{"formula": "the gas-phase dissociative ionization e⁻ + Te(SiH3) → Te + SiH3⁺ + 2 e⁻", "xc": "PBE0-D3(BJ)//ωB97X-D3(BJ)", "remark": "not checked against measurements", "0 K thermochemical limit for the reaction [eV]": 10.91}
{"formula": "dissociative electron capture by gaseous PbF₄ to give PbF₃ + F⁻", "xc": "CCSD(T)//ωB97X-D3(BJ)", "remark": "not checked against measurements", "0 K thermochemical limit for the reaction [eV]": -0.14}
{"formula": "SiClI⁻ formation by electron attachment to gas-phase SiClBrI with loss of a neutral bromine atom", "xc": "CCSD(T)//ωB97X-D3(BJ)", "remark": "not checked against measurements", "0 K thermochemical limit for the reaction [eV]": 0.63}
{"formula": "electron-impact fragmentation of CH₂ClCH₂Cl gas into the cation CH₂ClCHCl⁺ and the atomic anion H⁻", "case": "parent molecule: 1,2-dichloroethane", "xc": "PBE0-D3(BJ)//ωB97X-D3(BJ)", "remark": "not checked against measurements", "0 K thermochemical limit for the reaction [eV]": 11.53}
{"formula": "the gas-phase dissociative ionization e⁻ + AlBr3(PMe3) → AlBr3⁺ + PMe3 + 2 e⁻", "xc": "r2SCAN-D4//ωB97X-D3(BJ)", "remark": "not checked against measurements", "0 K thermochemical limit for the reaction [eV]": 11.88}
{"formula": "ZrCl⁻ formation by electron attachment to gas-phase ZrHCl with loss of a neutral hydrogen atom", "xc": "ωB97M-V//ωB97X-D3(BJ)", "remark": "not checked against measurements", "0 K thermochemical limit for the reaction [eV]": 2.00}
{"formula": "the gas-phase dissociative electron attachment e⁻ + RuCl2(CO) → RuCl(CO) + Cl⁻", "xc": "ωB97M-V//ωB97X-D3(BJ)", "remark": "not checked against measurements; a ground state's spin is unsure", "0 K thermochemical limit for the reaction [eV]": -0.18}
{"formula": "the gas-phase ion-pair formation e⁻ + Ni(C2H4)(CO)3 → Ni(CO)3⁻ + C2H4⁺ + e⁻", "xc": "PBE0-D3(BJ)//ωB97X-D3(BJ)", "remark": "not checked against measurements", "0 K thermochemical limit for the reaction [eV]": 9.70}